DFT results

When HfTaC2 (space group P4/mmm, tetragonal) is calculated with PBEsol, the θ_D from elastic constants is 584.4 K.
We ran PBEsol on Li4Ru3NiO8 (space group R-3m, rhombohedral) and found that its D_calc is 5.982 g/cc, its average nearest-neighbor distance is 2.059 angstrom, its lattice parameter a is 5.822 angstrom, its unit cell dimension c is 14.68 angstrom and its average distance from the Ru site to its 6 nearest neighbors is 2.050 angstrom.
We ran PBE on RuCo4Si10 (space group C2/m, monoclinic) (under 8 GPa pressure) and found that its average DOS within approximately ±0.4 eV of the Fermi level is 0.298 states/eV per atom.
When antifluorite Li2S (+2% biaxial (001) strain at constant perpendicular cell length) is calculated with HSE06@PBE, the calculated energy band gap is 4.23 eV.
We ran r2SCAN on GePbCSn (space group R3m) and found that its average DOS within approximately ±0.2 eV of the Fermi level is 0.411 states/eV per atom.
When SbMoN (space group P4/nmm) is calculated with PBEsol, the D_calc is 7.719 g/cc, the average nearest-neighbor distance is 2.112 angstrom, the lattice parameter a is 3.407 angstrom, the unit cell dimension c is 8.589 angstrom and the average distance from the Sb site to its 5 nearest neighbors is 2.547 angstrom.
When perovskite YScO3 is calculated with SevenNet-0 (machine-learned potential), the formation enthalpy is -3.57 eV per atom.
When Ta3W3Al2C4 (space group P-3m1) is calculated with PET-OMat-S (machine-learned potential), the Hill shear modulus is 119.8 GPa, the polycrystalline Young's modulus (Hill) is 304.8 GPa, the elastic constant C11 is 365.5 GPa, the elastic constant C12 is 124.7 GPa, the elastic constant C13 is 172.6 GPa and the elastic constant C33 is 337.9 GPa.